Zr3TiO8 [#121], neutral Zr interstitial (Zr_{i}), 24 atoms per supercell, pure elements as reference by PBEsol -> E_form 1.69 eV
Zn6S4SeTe [P3m1], neutral S interstitial, 36-atom cell, from the pure elements by PET-OMat-S+D3(BJ) (machine-learned potential) -> E_form 1.38 eV
ScTaB4 [Pmmm], neutral Sc-on-Ta antisite, under -1.5% of biaxial strain in the (001) plane ({10-10} on the underlying hexagonal axes), 24-atom cell, from the pure elements by MACE-MPA-0 (machine-learned potential) -> E_form -0.11 eV
W4Se7Te [#6], neutral Te on the Se site (TeSe) (site 7 of 7), 24 atoms per supercell, pure elements as reference by PBE+D3(BJ) -> E_form 0.85 eV
MgGeCS [#25], neutral S on the Ge site (SGe), 32 atoms per supercell, pure elements as reference by PBEsol -> E_form 1.67 eV
Ga3Al2P5 [#8], neutral Al on the Ga site (AlGa) (site 1 of 3), 30 atoms per supercell, pure elements as reference by LDA (remark: doubtful: it includes the strain energy of another functional's geometry) -> E_form -0.44 eV
hcp silver [#194], neutral O interstitial (O_{i}), 36 atoms per supercell, pure elements as reference by PBEsol -> E_form 0.30 eV
alpha-AgCuPO4, neutral Ag vacancy defect (VAg), 28 atoms per supercell, pure elements as reference by r2SCAN+D4 (remark: doubtful: it includes the strain energy of another functional's geometry) -> E_form 1.17 eV
Pb6SiO8 [#186], neutral Cu interstitial (Cu_{i}), 30 atoms per supercell, pure elements as reference by r2SCAN (remark: doubtful: it includes the strain energy of another functional's geometry) -> E_form 1.67 eV
Pb3GeSi3C5 [P3m1], neutral Pb vacancy (site 1 of 3), 36-atom cell, from the pure elements by PBE -> E_form 4.10 eV
boron nitride [#187], neutral N vacancy defect (VN) (site 2 of 2), B-rich environment, 36 atoms per supercell by r2SCAN+rVV10 -> E_form 5.56 eV
Re3MoO12 [P4/mmm], neutral O vacancy (site 1 of 4), 32-atom cell, from the pure elements by r2SCAN+rVV10 (remark: doubtful: it includes the strain energy of another functional's geometry) -> E_form 4.06 eV
SnScSbTe4, neutral Sn on the Sb site (SnSb) in a sheet, 28 atoms per supercell, pure elements as reference by LAK (remark: doubtful: it includes the strain energy of another functional's geometry) -> E_form -0.35 eV
bridgmanite (magnesium metasilicate) [#62], neutral Mg vacancy defect (VMg), 40 atoms per supercell, pure elements as reference by MACE-MPA-0 (machine-learned potential) -> E_form 7.12 eV
Ga6AlAs7 [#8], neutral Ga vacancy defect (VGa) (site 2 of 6), 42 atoms per supercell, pure elements as reference by PBEsol -> E_form 3.15 eV
Hg4SnGeSe8 [C2], neutral Hg vacancy (site 3 of 3), 28-atom cell, from the pure elements by AM05 (remark: doubtful: it includes the strain energy of another functional's geometry) -> E_form 1.40 eV
lithium metal [#229], neutral lattice vacancy (VLi), 54 atoms per supercell, pure elements as reference by r2SCAN -> E_form 0.60 eV [expt.: Li (Im-3m): vacancy formation energy = 0.48 eV (high end of differing experimental values)]
Zr2S2SeTe [#156], neutral Te vacancy defect (VTe), 24 atoms per supercell, pure elements as reference by SevenNet-0 (machine-learned potential) (remark: doubtful: it includes the strain energy of another functional's geometry) -> E_form 1.81 eV
delta′-niobium nitride [#194], neutral N vacancy defect (VN), N-rich environment, 36 atoms per supercell by MACE-MPA-0 (machine-learned potential) -> E_form 1.86 eV
Al3GaO6 [R-3], neutral Al vacancy (site 1 of 2), 40-atom cell, from the pure elements by PBE+D3 (remark: doubtful: it includes the strain energy of another functional's geometry) -> E_form 12.25 eV
zinc-blende cadmium oxide, neutral Cd interstitial (Cd_{i}), O-rich environment, 32 atoms per supercell by PBEsol -> E_form 3.76 eV
TaSiC2 [#156], neutral C vacancy defect (VC) (site 6 of 6), 36 atoms per supercell, pure elements as reference by MACE-MPA-0 (machine-learned potential) -> E_form 1.29 eV
Hf4TiN5 [I4/mmm], neutral Hf vacancy (site 2 of 2), 50-atom cell, from the pure elements by SevenNet-l3i5 (machine-learned potential) -> E_form 2.37 eV
Ge3Si5 [#35], neutral Si vacancy defect (VSi) (site 3 of 3), Ge-rich environment, 32 atoms per supercell by r2SCAN -> E_form 3.52 eV